{"formula": "the reaction SiI4* → SiI3* + I* on Si-terminated NiSi2(111)", "xc": "harmonic transition-state theory on RPBE//rev-vdW-DF2", "remark": "an adsorbate has partly split; the reactant is unbound in this method, so this means little", "log10 of the forward rate constant in s⁻¹ (200 °C)": 12.6, "log10 of the forward rate constant in s⁻¹ (300 °C)": 12.5, "log10 of the forward rate constant in s⁻¹ (400 °C)": 12.5}
{"formula": "amorphous Ga-Zn oxide (Ga:Zn = 1:1)", "case": "Zn atom (bonded to 4 O; 3.75 Å from the defect) at an O vacancy holding one H (charge +1; as H on metal; the missing O was bonded to 2 Ga and 2 Zn; nearest metals Ga at 1.8 Å, Zn at 2.0 Å, Ga at 2.5 Å, Zn at 2.7 Å and Zn at 2.9 Å)", "xc": "r²SCAN", "remark": "not checked against measurements; a learned potential made the glass; without the cell's charged background, about 0.2 eV higher per unit of positive charge; with the core hole its sign may differ", "initial-state Zn 1s binding-energy shift (relative to its element's mean in the defect-free film) [eV]": -0.25, "initial-state Zn 1s binding-energy shift (relative to the same atom without the defect) [eV]": 0.08}
{"formula": "gas-phase dissociative ionization e⁻ + Mo(acac) → Mo⁺ + acac + 2 e⁻", "case": "acac: acetylacetonato", "xc": "PBE0-D3(BJ)//ωB97X-D3(BJ)", "remark": "not checked against measurements; a ground state's spin is unsure", "thermochemical threshold energy at 0 K [eV]": 10.21}
{"formula": "gaseous Ru(CH3O)(OH)F4", "xc": "ωB97M-V//ωB97X-D3(BJ)", "remark": "spin-contaminated", "ground-state spin multiplicity": 3}
{"formula": "isolated neutral Be–Rh atom pair", "case": "for the lowest state found, signed by the polarity of the rhodium end", "xc": "scalar-relativistic r2SCAN", "dipole moment (1.5 Å apart) [D]": 1.14, "dipole moment (1.6 Å apart) [D]": 1.11}
{"formula": "magnesium- and hafnium-codoped wurtzite AlN, with 16.7% and 16.7% of cation sites occupied, respectively", "case": "zero external stress, random alloy modelled by one Al32Mg8Hf8N48 SQS", "xc": "HSE06 on r2SCAN+rVV10 geometries", "remark": "this method missed its lab check", "calculated band gap (counting any defect levels) [eV]": 3.5}
{"formula": "MoZn7", "sg": "Fm-3m", "case": "after r2SCAN structural relaxation", "xc": "PBEsol + Boltzmann transport with a constant mean free path", "remark": "not checked against measurements", "transverse orbital magnetoresistance Δρ/ρ (averaged over three axes, with field times mean free path at 100 T nm) [%]": 1.2, "transverse orbital magnetoresistance Δρ/ρ (averaged over three axes, with field times mean free path at 1000 T nm) [%]": 40, "longitudinal orbital magnetoresistance Δρ/ρ (averaged over three axes, with field times mean free path at 100 T nm) [%]": 0.33, "longitudinal orbital magnetoresistance Δρ/ρ (averaged over three axes, with field times mean free path at 1000 T nm) [%]": 7.4}
{"formula": "wurtzite AlN containing 8.33 at.% lutetium relative to total cations", "case": "(0001) film, +3% biaxial strain, one Al44Lu4N48 SQS", "xc": "LDA", "remark": "not checked against measurements", "lattice constant a [Å]": 3.234, "lattice constant c [Å]": 4.849}